We ran r2SCAN ΔSCF on r2SCAN+rVV10 geometries on a surface Si atom (bonded to H and 2 Si, and to O of the adsorbate; level with the adsorbate-free surface's top heavy atom) beside reacted MoOCl4 (split into Cl4Mo (on H) and O (on Si)) on Si(100)-(2×1), with one H on each dimer atom (coverage 0.85 per nm²) (remark: its lab check passed, but had no case like this; other products may be lower) and found that its E_B(Si 2p3/2) (adsorbate-free surface E_vac = 0, calibrated to one experimental line) is 105.28 eV, its Si 2p3/2 binding energy shift relative to the substrate peak is 1.43 eV, its Si 2p3/2 core-level shift excluding final-state screening, relative to the same line of the substrate is 0.90 eV and its final-state component of the Si 2p3/2 CLS (referenced to the substrate line) is 0.53 eV.